First-principles data

r2SCAN with half a core hole predicts that a hydroxyl's O at interstitial H (charge +1) in a-InGaZnO4 (remark: such values missed their lab check; a learned potential made the glass; some sites aren't minima in HSE06; some sites include a lasting rearrangement of the glass) has a shift of the onset of the O K-edge absorption (relative to the same atom without the defect, mean over the 4 sites where it's bonded to 1 Ga and 1 Zn) of 1.93 eV, a shift of the onset of the O K-edge absorption (relative to the same atom without the defect, mean over the 7 sites where it's bonded to 1 Ga and 2 Zn) of 2.22 eV, a shift of the onset of the O K-edge absorption (relative to the same atom without the defect, mean over the 6 sites where it's bonded to 2 In and 1 Ga) of 2.09 eV, a shift of the onset of the O K-edge absorption (relative to the same atom without the defect, mean over the 4 sites where it's bonded to 2 In and 1 Zn) of 1.96 eV, a shift of the onset of the O K-edge absorption (relative to the same atom without the defect, mean over the 3 sites where it's bonded to 3 In) of 2.35 eV and a shift of the onset of the O K-edge absorption (relative to the same atom without the defect, mean over the 8 sites where it's bonded to 1 In and 1 Ga) of 1.94 eV.